Computed values

Crystal; Symmetry; Case; Functional; Result
Hg3BeS2Se2; Cmm2, orthorhombic; -; DFT (PBEsol); "GH 20.56 GPa; Hill Young's modulus EH 55.46 GPa; VRH Poisson's ratio 0.349; polycrystalline longitudinal elastic wave velocity vl 3.483 km s⁻¹; transverse wave speed cT in a polycrystalline solid 1.678 km s⁻¹; Debye temperature from elastic constants 195.6 K"
hafnium zirconium niobium sulfide Hf2ZrNbS8; P3m1, trigonal; uniaxially strained by -0.8% along [1-100]; rev-vdW-DF2; cell volume per atom 21 Å3/atom
hafnium cobalt nickel silicide Hf2CoNi3Si4; Cm, monoclinic; -; r2SCAN meta-GGA; cell volume per atom 13 Å3/atom
Ru-Cu-Al compound RuCu3Al8; C222, orthorhombic; (010) biaxial strain, ε = +2.4%; MACE-MPA-0 (machine-learned potential); cell volume per atom 16 Å3/atom
HfZrCo2Pt2Zn2; P-4m2, tetragonal; in the HfZrCo2Ni2Zn2 lattice; TM; total magnetic moment per atom 0.3 Bohr magnetons per atom
Fe-Au-In compound FeAu2In; Pmmm, orthorhombic; uniaxially strained by +3% along [100]; BEEF-vdW; total magnetic moment per atom 0.0 Bohr magnetons per atom
Sn2VS4Te2; Cm; -; r2SCAN+SOC; calculated energy gap 0.0 eV
C4H10N4O2; P2_1/c, monoclinic; applied [010]–[001] shear of +5.4%; rVV10; calculated energy gap 4.1 eV